Calculated properties

1. reaction Ru(Me-amd)* → Ru* + Me-amd* on Ru(0001), Me-amd: N,N'-dimethylacetamidinate: rev-vdW-DF2 (remark: this method puts whole depositions too far uphill) reaction energy relative to isolated adsorbed species, without coadsorbate interactions -0.22 eV
2. Y2Ni2Sn in Immm, r2SCAN structure, axes a < b < c: LAK + Boltzmann transport with a constant mean free path (remark: the same calculation in r2SCAN missed its lab check) apparent carrier concentration from the magnitude of the mean Hall coefficient at 295 K 5.39 ×10²² cm⁻³, μ<sub>H</sub>/λ at 295 K (mean free path λ in nm) 0.755 cm2/V·s
3. Si(100)-(2×1) with every dimer capped by one OH and one H, the OH groups aligned on one side of the row, surface O atom (bonded to H and Si, and to Hf of the adsorbate; donating an H bond to O; level with the adsorbate-free surface's top heavy atom) beside intact adsorbed HfBr4, coverage = 0.85/nm2: r²SCAN on r²SCAN+rVV10 geometries Q<sub>Bader</sub> of O (ground state) -1.49 e, q<sub>Bader</sub>(O) with the core hole (hole charge included) -0.97 e
4. adsorbed BH<sub>2</sub>F on Mo(111): detailed balance with unit sticking on optB88-vdW//rev-vdW-DF2 (remark: the same calculation in rev-vdW-DF2 missed its lab check on binding energies) desorption rate constant at 200 °C, log10(k/s⁻¹) -2.2, desorption rate constant at 300 °C, log10(k/s⁻¹) 1.2, desorption rate constant at 400 °C, log10(k/s⁻¹) 3.5
5. amorphous In-Ga-Zn oxide (In:Ga:Zn = 1:3:6), O atom (bonded to 4 Zn; 3.66 Å from the defect) at an O vacancy holding one H (charge -1; as H on metal; the missing O was bonded to 2 Ga and 2 Zn; nearest metals Ga at 1.8 Å, Ga at 2.2 Å, Zn at 2.4 Å, Zn at 2.6 Å and Zn at 2.9 Å): HSE06 on r²SCAN geometries (remark: such values missed their lab check; a learned potential made the glass; metals trap two of the electrons, and in HSE06 such forms are almost never as stable as charge +1) ¹⁷O quadrupolar coupling constant C_Q -1.73 MHz
6. PtMg<sub>3</sub> in P6<sub>3</sub>/mmc, geometry optimized at the r²SCAN level: LAK ballistic conductance per unit area across the (0001) plane 0.675 ×10¹⁵ S/m², ballistic conductance per unit area across the (10-10) plane 0.659 ×10¹⁵ S/m², ballistic conductance per unit area across the (11-20) plane 0.644 ×10¹⁵ S/m², ballistic conductance per unit area across the (10-11) plane 0.686 ×10¹⁵ S/m²
7. amorphous In-Ga-Zn oxide (In:Ga:Zn = 2:1:1), O atom (bonded to 3 In and 1 Ga at 1.90 to 2.32 Å), defect-free, quenched sample 5: HSE06 on r²SCAN geometries (remark: such values missed their lab check; a learned potential made the glass; the sign means little, as η is near 1) ¹⁷O quadrupolar coupling constant C_Q 1.51 MHz
8. ClF<sub>3</sub> on the fully Si–OH terminated 4H-SiC(0001) surface, adsorbed without dissociation, 1.02/nm²: r²SCAN+rVV10 (remark: an idealized termination) shortest donor-H-to-acceptor distance in O-H···F hydrogen bonds from the surface 1.85 Å, largest Cl-F bond length change upon adsorption 0.049 Å
9. the gas-phase dissociation InCl2(StBu) → InCl(StBu) + Cl: PBE0-D3(BJ)//ωB97X-D3(BJ) (remark: not checked against measurements) 0 K bond dissociation energy 3.75 eV
10. amorphous In-Ga-Zn oxide (In:Ga:Zn = 3:1:1), O atom (of a hydroxyl; neighbours In at 2.28 Å (which has 6 O), In at 2.30 Å (6 O), In at 2.31 Å (6 O); H at 0.977 Å; 0.98 Å from the defect) at interstitial H (charge +1; as a hydroxyl; nearest metals In at 2.6 Å, Zn at 2.7 Å, In at 2.7 Å, Ga at 2.7 Å and In at 2.8 Å): HSE06 ΔSCF on r²SCAN geometries (remark: a learned potential made the glass; without the cell's charged background, about 0.2 eV higher per unit of positive charge) O 1s core-level binding energy shift relative to the O average in the defect-free film 2.03 eV
11. niobium monosulfide in P-6m2, (10-11) single crystal, transport along [-12-10], fully diffuse surface scattering (p = 0): r²SCAN + a Boltzmann size-effect model (remark: not checked against measurements; its bulk resistivity comes from a calculation that missed its lab check) electrical resistivity at T = 295 K for a square cross-section interconnect line with 5 nm width 43.4 μΩ·cm, electrical resistivity at T = 295 K for a square cross-section interconnect line with 10 nm width 32.9 μΩ·cm, electrical resistivity at T = 295 K for a square cross-section interconnect line with 20 nm width 27.8 μΩ·cm
12. amorphous form of Ga<sub>2</sub>O<sub>3</sub>, O atom (bonded to 3 Ga; 3.87 Å from the defect) at interstitial H (charge +1; as a hydroxyl; nearest metals Ga at 2.4 Å, Ga at 2.5 Å, Ga at 2.7 Å, Ga at 3.1 Å and Ga at 3.3 Å): r²SCAN (remark: such values missed their lab check; a learned potential made the glass; includes a lasting rearrangement of the glass) ¹⁷O quadrupolar coupling constant C_Q 4.51 MHz, quadrupolar asymmetry parameter η<sub>Q</sub> 0.48
13. the reaction HCO* → CH* + O* on Cu(111): optB88-vdW//rev-vdW-DF2 (remark: the same calculation in rev-vdW-DF2 missed its lab check) activation barrier relative to the adsorbed reactant 1.54 eV
14. adsorbed CH<sub>2</sub>CHI on Rh(111): rev-vdW-DF2 (remark: this method missed its lab check; some starts fell apart, so it may be short-lived) E<sub>ad</sub> (negative = bound) -2.12 eV, formation energy referenced to gas-phase CH<sub>4</sub>, HI and H<sub>2</sub> 0.75 eV
15. TiCl<sub>4</sub>* + H* → TiCl<sub>3</sub>* + HCl* over the Al-terminated γ-TiAl (110) surface: optB88-vdW//rev-vdW-DF2 (remark: this method puts whole depositions too far uphill) reaction energy relative to isolated adsorbed species, without coadsorbate interactions 2.16 eV
16. amorphous phase of In-Ga-Zn-O with 2:1:2 cation stoichiometry, Ga atom (bonded to 5 O; 2.32 Å from the defect) at interstitial H (charge -1; as a hydroxyl; nearest metals Ga at 2.3 Å, In at 2.4 Å, Zn at 2.7 Å, In at 2.7 Å and Zn at 2.8 Å): HSE06 on r²SCAN geometries (remark: such values missed their lab check; a learned potential made the glass; it may ionize in a larger cell; metals trap two of the electrons, and in HSE06 such forms are almost never as stable as charge +1) ⁷¹Ga quadrupole coupling constant (C_Q) -42.9 MHz
17. reaction [TiOF<sub>2</sub>(OH)<sub>2</sub>]²⁻ + HF ⇌ [TiOF<sub>3</sub>(OH)]²⁻ + H<sub>2</sub>O in aqueous solution: LC-ωPBE-D3(BJ)/SMD//B3LYP-D4 with no outer waters (remark: not checked against measurements, and ωB97M-V/SMD's mean absolute error on binding constants is 8.1 log units) log_10 K (25 °C) 12.7
18. the gas-phase dissociation CBrI3⁺ (rearranged) → CI3⁺ + Br: ωB97M-V//ωB97X-D3(BJ) (remark: not checked against measurements) E<sub>diss</sub> at 0 K 0.61 eV
19. HfO<sub>2</sub> in the tetragonal P42/nmc phase with 3.12% aluminum and 3.12% tantalum substitution on the cation sublattice, stress-free, Hf<sub>30</sub>AlTaO<sub>64</sub> SQS supercell, one configuration: r²SCAN+rVV10 (remark: the tetragonal cell is distorted, and is tetragonal only on average) density (ρ) 10.320 g/cm³
20. GaAs (F-43m) with Ge on 3.12% of the As sites (6.9×10²⁰ cm⁻³), periodic array of neutral dopants, at the undoped r2SCAN lattice: r²SCAN (remark: not checked against measurements) calculated energy gap change attributable purely to doping-induced lattice strain -0.006 eV
21. one NO molecule on free-standing monolayer h-BN with a triangular nine-atom hole (six B and three N) whose 9 rim atoms each carry one H, in its physisorption well on the way out: rev-vdW-DF2 on r²SCAN+rVV10 geometries total magnetic moment 1 μB
22. α-quartz SiO2 in P3221, C on Si's site next to P on Si's site, charge +1, C1 symmetry, local vibrational mode: the highest of 4: r²SCAN (remark: its lab check passed, but had no case like this) ¹²C→¹³C isotope shift of the harmonic frequency for the defect's C atom -39.7 cm-1, harmonic isotopic shift on replacing ¹⁶O with ¹⁸O at a site 1.27 Å from the defect's C -13.3 cm-1
23. cubic rhenium trioxide, geometry optimized at the r²SCAN level: r²SCAN + Boltzmann transport with a constant relaxation time (remark: this method missed its lab check on Hall coefficients for a constant mean free path) ordinary low-field Hall coefficient R<sub>H</sub> at 295 K (negative for electrons) -2.49 ×10⁻¹⁰ m³/C
24. gas-phase reaction InH2(NiPr2) → InH2(NHiPr) + propene: transition-state theory on ωB97M-V//PBE0-D3(BJ) (remark: not checked against measurements) log10 of the high-pressure-limit rate constant in s⁻¹ at 200 °C -15.8, log10 of the high-pressure-limit rate constant in s⁻¹ at 300 °C -10.6, log10 of the high-pressure-limit rate constant in s⁻¹ at 400 °C -7.0